Calculated properties

crystal & space group & functional & result & expt. \\
\hline
mullite-type Bi₂Fe₄O₉ & - & r2SCAN & D_calc 6.41 g/cm^3; decomposition energy ΔE_d (compound minus competing phases) -1 meV per atom; cohesive energy per atom 4.81 eV/atom & density = 6.51 g/cm³ (orthorhombic, ceramic) \\
rhombohedral ordered Hg₀.₂Cd₀.₈Te & R3m & r2SCAN+rVV10 & D_calc 6.18 g/cm^3; decomposition energy ΔE_d (compound minus competing phases) 2 meV per atom; cohesive energy per atom 2.30 eV/atom & - \\
cubic NiAl₂ & Fm-3m & r2SCAN & D_calc 4.18 g/cm^3; decomposition energy ΔE_d (compound minus competing phases) 90 meV per atom; cohesive energy per atom 4.39 eV/atom; total density of states (TDOS) at E_F 0.42 per eV per atom & - \\
MgCr2S4 & Fd-3m & r2SCAN & D_calc 3.23 g/cm^3; decomposition energy ΔE_d (compound minus competing phases) -25 meV per atom; cohesive energy per atom 4.17 eV/atom & - \\